Computed values

MACE-MPA-0 (machine-learned potential) predicts that ScB4N5 [I-4m2] (remark: without LO-TO splitting) has a maximum zone-center phonon frequency (no LO-TO splitting) of 1059 cm-1.
DFT-HSE06 predicts that MgLuNO [Pmc21] (on the lattice of MgLaNO) (remark: without LO-TO splitting) has a maximum zone-center phonon frequency (no LO-TO splitting) of 502 cm-1.
DFT-HSE06 gives ZrV4Mo [F-43m, no. 216] (remark: without LO-TO splitting) a maximum zone-center phonon frequency (no LO-TO splitting) of 316 cm-1.
DFT-r2SCAN predicts that In2AlN3 [P3m1, no. 156] ((0001) in-plane biaxial strain of -2%) (remark: without LO-TO splitting) has a maximum zone-center phonon frequency (no LO-TO splitting) of 774 cm-1.
DFT-r2SCAN predicts that Pb3CdTe4 [Pmmm, no. 47] ((001) in-plane biaxial strain of +1%) (remark: without LO-TO splitting) has a maximum zone-center phonon frequency (no LO-TO splitting) of 115 cm-1.
PET-OMAD-S (machine-learned potential) gives CaZrO3 [R3c] (remark: without LO-TO splitting) a maximum zone-center phonon frequency (no LO-TO splitting) of 747 cm-1.
DFT-PBEsol gives AgGaSeTe [I212121] (remark: without LO-TO splitting) a maximum zone-center phonon frequency (no LO-TO splitting) of 222 cm-1.
DFT-PBEsol predicts that Si2CGe [P3m1, no. 156] (remark: without LO-TO splitting) has a maximum zone-center phonon frequency (no LO-TO splitting) of 757 cm-1.